First-principles data

1. Ag2GaAsSe4 in I-4: PBEsol calculated electronic band gap 0.69 eV
2. C10H7F2NO3S in P-1: HSE06+D3 V/N 11.4 Å^3/atom
3. Pt2Ni3B2 in C2/m: OFR2 density of states N(E) averaged over approximately E_F ± 0.2 eV 0.487 states/eV per atom
4. Rh4NiCu5 in P3m1, -0.5% biaxial strain in the (0001) plane: r2SCAN density of states N(E) averaged over approximately E_F ± 0.2 eV 0.811 states/eV per atom, spin polarization ratio near the Fermi energy -17.28 %, largest atomic spin magnetic moment 0.819 μB, elastic strain energy 0.784 meV atom⁻¹, average in-plane stress (tensile positive) -2.147 GPa